Simulation summary

PtSr3P4 (space group #71) | DFT-r2SCAN | interband imaginary permittivity ε″ at 0.5 eV: 6.3 | interband imaginary permittivity ε″ at 0.75 eV: 4.2 | interband imaginary permittivity ε″ at 1 eV: 2.5 | interband imaginary permittivity ε″ at 1.25 eV: 2.1 | interband imaginary permittivity ε″ at 1.5 eV: 3.1 | interband imaginary permittivity ε″ at 2 eV: 14
SnFeCaSrO6 (space group #216) | r2SCAN+U | NN Fe–O separation: 1.92 Å | NN Sn–O separation: 2.02 Å | NN Ca–O separation: 2.78 Å | NN Sr–O separation: 2.78 Å
VIrCaO6 (space group #15) | DFT-r2SCAN | ΔE to next VB (same spin): 0.00 eV
Hf8MoPt2 (space group C2/m) | DFT-r2SCAN | NN Hf–Pt separation: 2.60 Å | NN Hf–Mo separation: 2.64 Å